Calculated properties

tin(II) thiocyanate (P-1) | r²SCAN+rVV10 | √⟨u_a²⟩ of N at 298 K: 0.225 angstrom | N rms displacement from equilibrium along b, ⟨u_b²⟩^(1/2), at 298 K: 0.162 angstrom | N c-axis RMS displacement at 298 K: 0.202 angstrom | √⟨u_a²⟩ of S at 298 K: 0.200 angstrom | S rms displacement from equilibrium along b, ⟨u_b²⟩^(1/2), at 298 K: 0.160 angstrom | S c-axis RMS displacement at 298 K: 0.181 angstrom
In2BaO4 (P2_1/m), native indium interstitial (In_i), under the most favorable growth conditions for the defect | r²SCAN with HSE06 band edges (remark: further charges may be stable) | ΔE_f(q = +2) with the Fermi energy at the VBM: -2.64 eV | ΔE_f(q = +1) with the Fermi energy at the VBM: -0.67 eV
Pt4RhFe3 (Pmma) | r²SCAN with spin–orbit coupling | Rh orbital moment for magnetization along the c axis: 0.044 μ_B | Rh orbital moment for magnetization along the a axis: 0.037 μ_B
Bi3LaTe6 (P2_1/m), substitutional gadolinium impurity at the lanthanum site (Gd_La), under the most favorable growth conditions for the defect | r²SCAN+rVV10 with HSE06 band edges | ΔE_f(q = +1) with the Fermi energy at the VBM: 0.24 eV | ΔE_f(q = 0) with the Fermi energy at the VBM: 0.12 eV
4H-germanium, negative charge carriers (e⁻) | HSE06 with spin–orbit coupling | thermopower S with 1e+18 carriers/cm³ at 600 K: -460 uV/K | thermopower S with 1e+19 carriers/cm³ at 600 K: -286 uV/K | thermopower S with 1e+20 carriers/cm³ at 600 K: -182 uV/K | thermopower S with 1e+21 carriers/cm³ at 600 K: -74 uV/K
MnV5 (Cmmm) | r²SCAN with spin–orbit coupling | Mn orbital magnetic moment (spin quantization axis along b): 0.009 μ_B | Mn orbital moment for magnetization along the c axis: 0.009 μ_B
C12H10CdN2O8 (P2/c), substitutional chlorine impurity at the oxygen site (Cl_O), 4g, (x, y, z) = (0.04, 0.2, 0.61), μ_i fixed by the compound's decomposition phases | r²SCAN+rVV10 with HSE06 band edges (remark: further charges may be stable) | ΔE_f(q = +1) with the Fermi energy at the VBM: -0.59 eV
Pt2TiSc (Pmma) | DFT (r2SCAN) | EFG V_zz (Pt): 13.4 ×10²¹ V/m² | asymmetry parameter η of the Pt EFG tensor: 0.82